Within rev-vdW-DF2, Zr₃HfC₃N [R3m] is found to have a near-Fermi-level density of states (DOS, window half-width ≈ 0.2 eV) of 0.167 states/eV per atom.

Within DFT (PBEsol), a 2D sheet of Tl₂PbGeTe₂ (-1.2% uniaxial strain along the shortest lattice vector) (remark: doubtful) is found to have a near-Fermi-level density of states (DOS, window half-width ≈ 0.2 eV) of 0.040 states/eV per atom.

Ni4SiGe3 [Pm] (+1.2% shear strain between [001] and [010]) was studied in r2SCAN+rVV10, where its near-Fermi-level density of states (DOS, window half-width ≈ 0.2 eV) equals 0.266 states/eV per atom.

HfZrWNb2N5 [Imm2] was studied in DFT (r2SCAN), where its near-Fermi-level density of states (DOS, window half-width ≈ 0.2 eV) equals 0.333 states/eV per atom.

Nb4VN5 [I4/mmm] was studied in r2SCAN+D3(BJ)-ATM, where its near-Fermi-level density of states (DOS, window half-width ≈ 0.2 eV) equals 0.523 states/eV per atom, its degree of spin polarisation around EF equals 25.88 % and its maximum spin magnetic moment on a single atom equals 1.420 μB.

VLi₂Se₂ [P4̄m2] was studied in DFT (PBE), where its near-Fermi-level density of states (DOS, window half-width ≈ 0.2 eV) equals 0.424 states/eV per atom, its degree of spin polarisation around EF equals 98.92 % and its maximum spin magnetic moment on a single atom equals 2.518 μB.

PdCo₂Fe₃ [Cmmm] was studied in DFT (PBEsol), where its near-Fermi-level density of states (DOS, window half-width ≈ 0.2 eV) equals 1.031 states/eV per atom, its degree of spin polarisation around EF equals -73.42 % and its maximum spin magnetic moment on a single atom equals 2.893 μB.

SnTe2 [P-3m1] was studied in LDA+SOC, where its near-Fermi-level density of states (DOS, window half-width ≈ 0.2 eV) equals 0.550 states/eV per atom and its average Fermi velocity equals 9.244 10⁵ m/s.